Computed values

DFT-r2SCAN gives Rh2NiSb [P4/mmm] a magnetization M of 0.2 μB per atom.
DFT-r2SCAN predicts that Ti2CuIn [P4/mmm] has a magnetization M of 0.0 μB per atom.
DFT-r2SCAN gives Bi2IrCa8 [C2/m] a magnetization M of 0.1 μB per atom.
DFT-r2SCAN gives NiPu2ZrS5 [Cmc21] a magnetization M of 0.0 μB per atom.
DFT-r2SCAN predicts that V4PdS8 [P63/mmc] has a magnetization M of 0.0 μB per atom.
DFT-r2SCAN gives Zn8Co3Sc3 [Immm] a magnetization M of 0.3 μB per atom.
DFT-r2SCAN gives Mo4VTa5 [P4/mmm] a magnetization M of 0.0 μB per atom.
DFT-r2SCAN gives RuFeTa2 [Fm-3m] a magnetization M of 0.4 μB per atom.
DFT-r2SCAN predicts that Pb3CuLa5 [P63/mcm] has a magnetization M of 0.2 μB per atom.
DFT-r2SCAN predicts that UBa2O3N [Immm] has a magnetization M of 0.0 μB per atom.
r2SCAN+U predicts that Ni3Cr2Ti(PO4)6 [R3] has a magnetization M of 0.1 μB per atom.
DFT-r2SCAN predicts that In4Ti5 [I4/mmm] has a magnetization M of 0.0 μB per atom.